Calculated properties

Formula; Symmetry; Case; Theory; Remark; Result
Hf2Ni3Si4; Cmce; -; optB88-vdW; -; calculated band gap 0.0 eV
Ag1 Zn1; P4/mmm, no. 123; shear strain of +3% between the [110] and [001] directions; PBEsol; -; "mean distance to the nearest neighbour 2.660 Å; shortest distance from Ag to its first shell of neighbours 2.660 Å; longest distance from Ag to its first shell of neighbours 2.737 Å"
Al8 S3 Se3 Te2; Cm, no. 8; under biaxial strain of -2.25% in the (100) plane, other dimensions fixed; r2SCAN+D3(BJ); -; electron effective mass 0.48 electron masses
Co3 Cr3 Ge2; P6̄m2, no. 187; -; PBEsol; -; density of states within about 0.2 eV of the Fermi level 1.178 states/eV per atom
Ag1 La1 Pb5; P4/mmm, no. 123; under biaxial strain of +1.5% in the (001) plane, other dimensions fixed; r2SCAN; -; density of states within about 0.2 eV of the Fermi level 0.428 states/eV per atom
MgZnO2; P3m1; -; PBE; doubtful: it includes the strain energy of another functional's geometry; formation energy -2.0 eV per atom
Ga2 In1 O6 Sc1; P3̄m1, no. 164; shear strain of +3% between the [0001] and [11̄00] directions; PBE; -; electron effective mass 0.29 electron masses
Nb1 S2 Te2 W1; -; freestanding sheet, biaxial strain ε∥ = +1%; MS2; doubtful; work function 5.0 eV
Co3 Ge2 Hf3 Si1; P6̄, no. 174; -; PBEsol; -; volume 14 Å³ per atom
Al1 In1 N4 Sc2; P4̄m2, no. 115; -0.75% equibiaxial strain in (001); r2SCAN; -; electron effective mass 0.33 electron masses
Co1 Fe2 Ni5; Pmmm, no. 47; -2.4% equibiaxial strain in (100); MEAM (force field); -; "energy relative to the unstrained cell 11.98 meV/atom; mean in-plane stress, positive in tension -7.343 GPa"
rock salt scandium monosulfide; -; +0.75% equibiaxial strain in (110); BLYP; -; lowest optical phonon at the zone centre (negative if imaginary) 255.3 cm⁻¹
Al1 Ga1 In1 Sb3; P1, no. 1; Cm configuration; PET-OMAD-S (machine-learned potential); -; volume 31 Å³ per atom
Ni1 Pt1 Si2; Pmn2₁, no. 31; -1.5% uniaxial deformation along [010]; PBE; -; "lattice constant a 3.536 Å; lattice constant b 5.329 Å; lattice constant c 5.866 Å; density 9.313 g/cm³; mean distance to the nearest neighbour 2.366 Å; shortest distance from Ni to its first shell of neighbours 2.376 Å"
As1 Nb8 P7; C2, no. 5; -; PBE; -; formation energy -1.0 eV per atom
AgAlSeS; I212121; -; PBE; -; volume 23 Å³ per atom
As2 Ga3 N4 Sb3; P3m1, no. 156; -; LDA; -; volume 18 Å³ per atom
Ge3 Si2 Sn5; Cm, no. 8; -; PET-OMat-S (machine-learned potential); -; volume 29 Å³ per atom
Mg2 N4 Si1 Sn1; I4̄, no. 82; under biaxial strain of -3% in the (001) plane, other dimensions fixed; PBEsol; -; calculated band gap 2.5 eV
Au2 Co1 Cu1 Pd2; Pm, no. 6; +1% equibiaxial strain in (001); PBEsol; -; "density of states within about 0.2 eV of the Fermi level 1.002 states/eV per atom; spin polarisation near the Fermi level -65.22 %; largest spin moment on one atom 2.008 μB"
Sb2SSeTe; R3m; -; rVV10; -; volume 29 Å³ per atom
In3AlAs4; Pmm2; -; PET-OMat-S (machine-learned potential); -; volume 28 Å³ per atom
Lu1 O7 Si2 Y1; C2, no. 5; +1.6% equibiaxial strain in (001); LDA; -; calculated band gap 4.3 eV
Al1 Ga1 N2; P3m1, no. 156; -; r2SCAN; -; hole mass (harmonic mean over directions) 0.702 m_e